Simulation summary

r2SCAN+rVV10 shifted to the HSE06 gap run on SrPaBr6 (#15) finished: n(0) = 1.73, ε∞ = 3.01, n(589 nm) = 1.76, birefringence Δn at long wavelengths = 0.020, Δn(589 nm) = 0.021, Abbe no. = 37
r2SCAN+rVV10 shifted to the HSE06 gap run on Y6RuI10 (#2) finished: n(0) = 2.65, ε∞ = 7.03, n(589 nm) = 2.57, birefringence Δn at long wavelengths = 0.291, Δn(589 nm) = 0.514, threshold energy for direct absorption of 1 per micrometer = 0.75 eV
r2SCAN+rVV10 shifted to the HSE06 gap run on FrInP2S7 (#5) finished: n(0) = 2.21, ε∞ = 4.89, n(589 nm) = 2.31, birefringence Δn at long wavelengths = 0.103, Δn(589 nm) = 0.138, Abbe no. = 15
r2SCAN shifted to the HSE06 gap run on PdTcF6 (#148) finished: n(0) = 1.82, ε∞ = 3.33, n(589 nm) = 1.91, birefringence Δn at long wavelengths = 0.051, Δn(589 nm) = 0.066, Abbe no. = 11
r2SCAN+rVV10 shifted to the HSE06 gap run on Ba2Cu2ThSe5 (#12) finished: n(0) = 2.65, ε∞ = 7.01, n(589 nm) = 2.87, birefringence Δn at long wavelengths = 0.122, Δn(589 nm) = 0.162, threshold energy for direct absorption of 1 per micrometer = 1.57 eV
r2SCAN shifted to the HSE06 gap run on RbLi2BN2 (#139) finished: n(0) = 1.87, ε∞ = 3.51, n(589 nm) = 1.91, birefringence Δn at long wavelengths = 0.225, Δn(589 nm) = 0.247, Abbe no. = 34
r2SCAN+rVV10 shifted to the HSE06 gap run on Cs6BrF5 (#12) finished: n(0) = 1.57, ε∞ = 2.47, n(589 nm) = 1.59, birefringence Δn at long wavelengths = 0.003, Δn(589 nm) = 0.003, Abbe no. = 58
r2SCAN+rVV10 shifted to the HSE06 gap run on C7H7ClN2S (#2) finished: n(0) = 1.83, ε∞ = 3.36, n(589 nm) = 1.89, birefringence Δn at long wavelengths = 0.352, Δn(589 nm) = 0.402, Abbe no. = 21
r2SCAN+rVV10 shifted to the HSE06 gap run on Na2BeBr4 (Pnma) finished: n(0) = 1.70, ε∞ = 2.90, n(589 nm) = 1.73, birefringence Δn at long wavelengths = 0.007, Δn(589 nm) = 0.008, Abbe no. = 40
r2SCAN shifted to the HSE06 gap run on Ce3Sb2N2 (#12) finished: n(0) = 5.03, ε∞ = 25.3, n(589 nm) = 3.35, birefringence Δn at long wavelengths = 1.082, Δn(589 nm) = 1.242, threshold energy for direct absorption of 1 per micrometer = 0.62 eV
r2SCAN shifted to the HSE06 gap run on cubic thorium diphosphate finished: n(0) = 1.54, ε∞ = 2.37, n(589 nm) = 1.55, Abbe no. = 64, threshold energy for direct absorption of 1 per micrometer = 7.64 eV, theoretical offset of the absorption onset above the band gap = 0.29 eV
r2SCAN shifted to the HSE06 gap run on LaBiO3 (R-3) finished: n(0) = 2.17, ε∞ = 4.72, n(589 nm) = 2.24, birefringence Δn at long wavelengths = 0.039, Δn(589 nm) = 0.047, Abbe no. = 24
r2SCAN shifted to the HSE06 gap run on Li2ZrS3 (#12) finished: n(0) = 2.57, ε∞ = 6.62, n(589 nm) = 2.82, birefringence Δn at long wavelengths = 0.139, Δn(589 nm) = 0.213, threshold energy for direct absorption of 1 per micrometer = 2.96 eV
r2SCAN shifted to the HSE06 gap run on YMgScS4 (#74) finished: n(0) = 2.31, ε∞ = 5.32, n(589 nm) = 2.44, birefringence Δn at long wavelengths = 0.019, Δn(589 nm) = 0.032, threshold energy for direct absorption of 1 per micrometer = 3.14 eV
r2SCAN+rVV10 shifted to the HSE06 gap run on C16H14Cl2N2 (#2) finished: n(0) = 1.79, ε∞ = 3.21, n(589 nm) = 1.83, birefringence Δn at long wavelengths = 0.080, Δn(589 nm) = 0.088, Abbe no. = 25
r2SCAN shifted to the HSE06 gap run on RbPuF5 (#15) finished: n(0) = 1.40, ε∞ = 1.95, n(589 nm) = 1.41, birefringence Δn at long wavelengths = 0.049, Δn(589 nm) = 0.049, Abbe no. = 61